DFT results

Formula; Case; Method; Remark; Result
clean m-HfO2(001); Cl atom (bonded to Ti, and to Hf of the surface) of intact adsorbed TiCl4, coverage = 0.95/nm2; HSE06 ΔSCF on r2SCAN+rVV10 geometries; "its lab check passed, but had no case like this; the surface is metastable, as it has a lower form; at best metastable, as a reacted form is lower"; core-level Cl 2p3/2 binding energy (from the vacuum level of the adsorbate-free surface, calibrated to one measured line) 204.98 eV
rearranged form of amorphous SiO2 with F; one impact of a neutral 5 eV O atom, incident along the normal, on a line that passes 0.56 Å from F 1.4 Å below the top and 0.92 Å from Si 2.3 Å below the top, slab at 0 K, depths below the host's highest atom, negative above it; r2SCAN molecular dynamics; "the total energy wasn't well conserved; one trajectory, not a mean; a learned potential made the glass"; "gain in potential energy (at 72.8 fs) 3.61 eV; gain in potential energy (at 88.6 fs) 2.81 eV; gain in potential energy (at 114.9 fs) 2.20 eV; gain in potential energy (at 139.1 fs) 2.66 eV; gain in potential energy (at 220.1 fs) 2.05 eV; gain in potential energy (at 261.8 fs) 1.98 eV"